bare Si0.5Ge0.5(100), with buckled dimers (p(2×2)), C atom (bonded to 3 H and C; one of 2 alike) of intact adsorbed Ru(EtCp)2, coverage 0.82 per nm² by r2SCAN ΔSCF on r2SCAN+rVV10 geometries (remark: its lab check passed, but had no case like this; one random arrangement of the alloy; partly dissociated, with a bond stretched by over 18%) → C 1s core ionization energy (relative to the vacuum level of the surface with no adsorbate, calibrated using one experimental peak) 289.96 eV
hydroxylated α-Al2O3(0001) with 15.3 bridging OH per nm², reaction O-AlMeCl* + H2O2 → O-AlCl(OMe)* + H2O (oxidant's insertion; following O-H* + AlMe2Cl → O-AlMeCl* + CH4; the grafted Al is bonded to one O and two OH of the surface), calculated in a cell of 1.37 square nanometers by r2SCAN+rVV10 (remark: a structure isn't fully relaxed) → computed band gap of the thin slab at the transition state (surface states included) 2.46 eV
amorphous Ga-Zn oxide (Ga:Zn = 2:1), O atom (bonded to 1 Ga and 3 Zn at 1.84 to 2.10 Å), defect-free, quenched sample 6 by LAK on r2SCAN geometries (remark: such values missed their lab check; a learned potential made the glass) → ¹⁷O quadrupolar coupling constant C_Q -2.47 MHz
anatase TiO2(001) hydroxylated to 4.7 terminal OH groups/nm², surface Ti atom (bonded to 5 O, and to O of the adsorbate; 1.6 Å below the adsorbate-free surface's top heavy atom; one of 2 alike) beside intact adsorbed Si(nPr)(OMe)3, surface coverage 0.78 nm⁻² by r2SCAN ΔSCF on r2SCAN+rVV10 geometries (remark: its lab check passed, but had no case like this; the real surface's full reconstruction is left out; its calibration, in a metal, may not carry over; less sure, as electrons probably drifted into a level that the hole pulls down; less sure for a transition metal in a compound) → Ti 2p3/2 core ionization energy (relative to the vacuum level of the surface with no adsorbate, calibrated using one experimental peak) 463.41 eV
N2O adsorbed on Ru(0001) precovered with 1.3 dmbd per nm², 1.59 nm² cell, dmbd: 2,3-dimethylbutadiene by rev-vdW-DF2 → sum of net atomic Bader charges over the adsorbate -1.24 e, work-function difference between the surface with and without the adsorbate 0.26 eV, maximum harmonic vibrational wavenumber of the adsorbate 846 1/cm
Cu diffusion along the Σ5 (310)[001] symmetric tilt grain boundary in fcc Rh by RPBE (remark: the same calculation in r2SCAN missed its lab check; may depend on the cell's width) → Em of the Cu interstitial/interstitialcy along [001] 1.41 eV, Em of the Cu interstitial/interstitialcy along [1-30] 0.83 eV
cubic BN (F-43m) with Si on 1.56% of the B sites (1.3×10²¹ cm⁻³), periodic array of neutral dopants, at the undoped r2SCAN lattice, no spin-orbit coupling by LAK on r2SCAN geometries (remark: not checked against measurements) → EF − EC 0.457 eV
Ge (Fd-3m) doped with 1.56 at.% substitutional Be (6.8×10²⁰ cm⁻³), neutral dopants on a regular lattice, r2SCAN cell of the dopant-free crystal, SOC off, L valley used for the CBM by LAK on r2SCAN geometries (remark: not checked against measurements) → penetration of the Fermi level into the valence band 0.473 eV, E_CBM − EF 1.168 eV